We ran LDA on ZnMnSi (P4/nmm, No. 129) (remark: not the ground state) and found that its electronic density of states near the Fermi level (within about 0.2 eV) is 0.526 states/eV per atom, its spin polarization ratio near the Fermi energy is 12.07 % and its highest spin moment of any atom is 1.672 Bohr magnetons. When MnCo7 (Fm-3m, No. 225) is calculated with SevenNet-l3i5 (machine-learned potential), the cell volume per atom is 10.4 Å3/atom. When VNi7 (Fm-3m, No. 225) (+2% (001) biaxial strain) is calculated with LDA, the net magnetic moment μ is 0.11 μB per atom. When C6H10N22O4 (P-1, No. 2) is calculated with rVV10, the wavenumber of the lowest-lying optical phonon at the Brillouin zone centre (negative if imaginary) is 42.68 cm^-1. When Ca2Co2SiN (Immm, No. 71) (-1% (010) biaxial strain) is calculated with PBEsol, the calculated band gap Eg is 0.00 eV. We ran PBEsol on MnIr2Al3 (P4/mmm, No. 123) and found that its cell volume per atom is 13.0 Å3/atom. When Hf5ZrS3 (R3, No. 146) is calculated with HSE06, the calculated band gap Eg is 0.00 eV. When ψ-Au3In2 (+0.8% (10-10) biaxial strain) is calculated with PBEsol, the electronic density of states near the Fermi level (within about 0.2 eV) is 0.272 states/eV per atom, the strain-induced change in total energy is 0.048 meV per atom and the mean in-plane stress (negative in compression) is 0.177 GPa.